Calculated properties

formula & space group & system & method & result \\
\hline
ilmenite-type CaSnO₃ & - & [0001]–[1-100] shear strain: +2.25% & DFT (PBEsol) & m_e* 0.37 m_e \\
MoAu₃ & Pmmn & - & OFR2 & magnetization M 0.25 Bohr magnetons per atom \\
Hf3Zr3N2 & R32 & - & PET-MAD-S 1.6 (machine-learned potential) & atomic volume 17.7 Å³/atom \\
CuNbS3 & P21/m & - & r2SCAN+D3(BJ) & power reflection coefficient at 589 nm 43.28 %; refractive index at 589 nm 4.106; extinction coefficient at 589 nm 1.699; refractive index at 193 nm 1.875; extinction coefficient at 193 nm 2.000 \\
MgSnCl₆ & R-3 & - & HSE06 hybrid DFT & formation energy per atom -1.28 eV/atom \\
IBr₃ & P-1 & - & r2SCAN+D3(BJ) & calculated minimum direct band gap 1.298 eV \\
MgNi₄Ga₃ & R-3m & at p = 2 GPa & DFT (PBEsol) & near-Fermi-level density of states (DOS, window half-width ≈ 0.2 eV) 0.440 states/eV per atom \\
HfRhIn5 & P4/mmm & - & TPSS & power reflection coefficient at 589 nm 54.86 %; refractive index at 589 nm 3.272; extinction coefficient at 589 nm 3.278; refractive index at 193 nm 0.744; extinction coefficient at 193 nm 2.370 \\
MgZnV2O6 & Amm2 & spins up-up-down & HSE06 hybrid DFT & calculated VBM–CBM gap 3.98 eV \\
GaS₂ & P-1 & - & rev-vdW-DF2 & atomic volume 22.1 Å³/atom \\
C₆H₄FNO & P2₁ & - & CAM-B3LYP & calculated VBM–CBM gap 5.57 eV \\
La₆CoSn₂ & P-62m & +0.75% isotropic strain within the (0001) plane & r2SCAN meta-GGA & near-Fermi-level density of states (DOS, window half-width ≈ 0.2 eV) 1.268 states/eV per atom; strain energy 0.825 meV/atom; average in-plane stress (tensile positive) 0.572 GPa \\
Sr₃RuO₆ & C2/m & [100] axis strained uniaxially by -0.5% & PET-OMat-S (machine-learned potential) & strain energy 0.156 meV/atom; uniaxial tensile stress (negative in compression) -0.666 GPa \\
AgCu₅ & P-62m & - & EAM (force field) & VRH shear modulus G 19.14 GPa; VRH Young's modulus 54.41 GPa; elastic constant C11 129.7 GPa; elastic constant C12 109.1 GPa; elastic constant C13 86.47 GPa; elastic constant C33 235.3 GPa \\
NbAg3 & Fm-3m & - & SCAN & calculated VBM–CBM gap 0.00 eV \\
Ca₄SnTe₅ & I4/mmm & at p = 4.5 GPa & r2SCAN meta-GGA & unit cell dimension a 4.382 angstrom; cell parameter along the c axis 31.07 angstrom; D_calc 5.104 g/cm3; average nearest-neighbor distance 3.097 angstrom; smallest first-neighbour distance of tellurium 3.095 angstrom; maximum first-shell Te–neighbour separation r_max 3.116 angstrom \\